Calculated properties

Q: What does r²SCAN give for trigonal Ca9O2F14 (P-3, #147) (absolute temperature 300 K)?
A: The cubic forces at classical thermal displacements percent of harmonic is 18, the four phonon percent of heat carrying phonons scattering is 9 and the tunnelling percent of conductivity is 27.

Task: estimate the r²SCAN result for Ca2TaWN5 (Cmc21) (at 600 K).
Answer: cubic forces at classical thermal displacements percent of harmonic 21, four phonon percent of heat carrying phonons scattering 11 and tunnelling percent of conductivity 24

Q: What does r²SCAN give for hexagonal BaYSi4N7 (P63mc, #186) (absolute temperature 600 K)?
A: The cubic forces at classical thermal displacements percent of harmonic is 17, the four phonon percent of heat carrying phonons scattering is 6 and the tunnelling percent of conductivity is 9.

Task: estimate the r²SCAN result for L12 MnNi3 (Pm-3m) (at 600 K).
Answer: cubic forces at classical thermal displacements percent of harmonic 20, four phonon percent of heat carrying phonons scattering 22 and tunnelling percent of conductivity 2

Task: estimate the r²SCAN+U result for layered Li2MnO3 (C2/m) (at 300 K).
Answer: cubic forces at classical thermal displacements percent of harmonic 15, four phonon percent of heat carrying phonons scattering 13 and tunnelling percent of conductivity 6

Q: What does r²SCAN give for tetragonal LiScF4 (I41/a, #88) (absolute temperature 600 K)?
A: The cubic forces at classical thermal displacements percent of harmonic is 24, the four phonon percent of heat carrying phonons scattering is 14 and the tunnelling percent of conductivity is 37.

Q: What does r²SCAN give for monoclinic MgZn2(AsO4)2 (P21/c, #14) (absolute temperature 300 K)?
A: The cubic forces at classical thermal displacements percent of harmonic is 15, the four phonon percent of heat carrying phonons scattering is 15 and the tunnelling percent of conductivity is 18.

Task: estimate the r²SCAN+rVV10 result for orthorhombic Sr2CaS3 (Immm, #71) (absolute temperature 600 K).
Answer: cubic forces at classical thermal displacements percent of harmonic 23, four phonon percent of heat carrying phonons scattering 13 and tunnelling percent of conductivity 4

Task: estimate the r²SCAN result for rhombohedral LuZnPO (R-3m, #166) (absolute temperature 600 K).
Answer: cubic forces at classical thermal displacements percent of harmonic 25, four phonon percent of heat carrying phonons scattering 13 and tunnelling percent of conductivity 9

Task: estimate the r²SCAN+U result for monoclinic Ni2V2O7 (P21/c, #14) (absolute temperature 300 K).
Answer: cubic forces at classical thermal displacements percent of harmonic 15, four phonon percent of heat carrying phonons scattering 4 and tunnelling percent of conductivity 6

Task: estimate the r²SCAN+U result for BaFe2(PO4)2 (P1) (at 600 K).
Answer: cubic forces at classical thermal displacements percent of harmonic 20, four phonon percent of heat carrying phonons scattering 15 and tunnelling percent of conductivity 26

Task: estimate the r²SCAN+U result for triclinic BaMn2(P2O7)2 (P-1, #2) (absolute temperature 600 K).
Answer: cubic forces at classical thermal displacements percent of harmonic 18, four phonon percent of heat carrying phonons scattering 13 and tunnelling percent of conductivity 26